Computed values

compound, space group, theory, remark, Pugh's ratio B/G, P-wave velocity VP [km s⁻¹], speed of sound (transverse waves) [km s⁻¹], average speed of sound [km s⁻¹], θD [K], lower limit of lattice thermal conductivity [W/(m·K)]
Sn₄Cu, I4/mmm, DFT (r2SCAN), "metallic, and in good metals electrons carry most of the heat", 4.09, 3.36, 1.44, 1.63, 166, 0.41
Pd₁₄MnSb, P4/mmm, DFT (r2SCAN), "metallic, and in good metals electrons carry most of the heat", 3.89, 4.55, 1.99, 2.25, 270, 0.77
SrLaCuGaO5, Cm, DFT (r2SCAN), -, 2.18, 5.76, 3.07, 3.43, 429, 1.2
Rh₉Ti₃Y₃Si₂, P-62m, DFT (r2SCAN), "metallic, and in good metals electrons carry most of the heat", 2.47, 5.64, 2.89, 3.24, 382, 0.99